Calculated properties

We ran CCSD(T)//ωB97X-D3(BJ) on the gas-phase dissociative electron attachment e⁻ + MgH(NMe2) → MgH⁻ + NMe2 (remark: not checked against measurements) and found that its 0 K thermochemical threshold energy is 2.15 eV.
When OH⁻ formation from gaseous RhCl2(OH) by electron-induced ion-pair dissociation, leaving RhCl2⁺ is calculated with r2SCAN-D4//ωB97X-D3(BJ) (remark: not checked against measurements; a ground state's spin is unsure), the 0 K thermochemical threshold energy is 10.50 eV.
We ran B2GP-PLYP-D3(BJ)//ωB97X-D3(BJ) on the gas-phase ion-pair formation e⁻ + CH3C≡CH → CH2C≡CH⁺ + H⁻ + e⁻ (parent molecule: propyne) (remark: not checked against measurements) and found that its 0 K thermochemical threshold energy is 11.90 eV.
We ran B2GP-PLYP-D3(BJ)//ωB97X-D3(BJ) on the gas-phase dissociative ionization e⁻ + Ir(acac)(chd) → Ir(acac)⁺ + chd + 2 e⁻ (acac: acetylacetonato, chd: 1,3-cyclohexadiene) (remark: not checked against measurements) and found that its 0 K thermochemical threshold energy is 11.55 eV.
We ran PBE0-D3(BJ)//ωB97X-D3(BJ) on the gas-phase dissociative electron attachment e⁻ + ZnHEt → ZnEt + H⁻ (remark: not checked against measurements) and found that its 0 K thermochemical threshold energy is 2.57 eV.
We ran CCSD(T)//ωB97X-D3(BJ) on dissociative electron capture by gaseous WO2Br to give WOBr + O⁻ (remark: not checked against measurements; some of this molecule's thresholds have a large triples correction) and found that its 0 K thermochemical threshold energy is 5.72 eV.
We ran PBE0-D3(BJ)//ωB97X-D3(BJ) on the gas-phase electron-impact dissociative ionization CF3CHO + e⁻ → HCO⁺ + CF3 + 2e⁻ (parent molecule: trifluoroacetaldehyde) and found that its 0 K thermochemical threshold energy is 11.78 eV.
When the gas-phase ion-pair formation e⁻ + GaMe(NMe2) → GaMe⁺ + NMe2⁻ + e⁻ is calculated with CCSD(T)//ωB97X-D3(BJ) (remark: not checked against measurements), the 0 K thermochemical threshold energy is 8.99 eV.
We ran r2SCAN-D4//ωB97X-D3(BJ) on the gas-phase electron-impact dissociative ionization MoF2Cl3 + e⁻ → Cl⁺ + MoF2Cl2 + 2e⁻ (remark: not checked against measurements) and found that its 0 K thermochemical threshold energy is 15.63 eV.
We ran ωB97M-V//ωB97X-D3(BJ) on the gas-phase ion-pair dissociation e⁻ + CuI2 → CuI⁺ + I⁻ + e⁻ (remark: not checked against measurements; the double hybrid and the other functionals disagree) and found that its 0 K thermochemical threshold energy is 7.30 eV.
We ran B2GP-PLYP-D3(BJ)//ωB97X-D3(BJ) on the gas-phase dissociative electron attachment e⁻ + Al(OSiH3) → Al + SiH3O⁻ (remark: not checked against measurements) and found that its 0 K thermochemical threshold energy is 2.78 eV.
When the gas-phase ion-pair dissociation e⁻ + TaCl5(NH3) → TaCl4(NH3)⁺ + Cl⁻ + e⁻ is calculated with B2GP-PLYP-D3(BJ)//ωB97X-D3(BJ) (remark: not checked against measurements), the 0 K thermochemical threshold energy is 6.92 eV.